Computed values

Compound  Space group  Theory  Largest principal value of the r2SCAN BTE lattice thermal conductivity tensor at 300 K [W m⁻¹ K⁻¹]
tetragonal Be3Li3As2P  P4/nmm  DFT-r2SCAN  8.56